Simulation summary

Within r²SCAN+rVV10, Na₂SrZrCl₈ [No. 10] is found to have an electron effective mass mn* (density of states) of 9.5 m_e, a Nc at 300 K of 7.3e+20 cm⁻³, an E_CB2 − E_CB1 of 0.06 eV, a mh of 2.4 m_e, a valence-band density-of-states effective mass of 6.1 m_e and an effective valence band density of states (300 K) of 3.8e+20 cm⁻³.
NpP₂O₆F₂ [No. 12] was studied in r²SCAN+rVV10 shifted to the HSE06 gap, where its E_onset (direct absorption, α = 1/μm) equals 3.86 eV, its calculated onset–gap separation (E_onset − E_gap) equals 0.20 eV, its E_onset (direct absorption, α = 10/μm) equals 5.57 eV, its α_dir(589 nm) equals 0.00 per μm and its ideal solar cell efficiency for a 0.5 μm thick absorber with direct absorption only equals 0.1 %.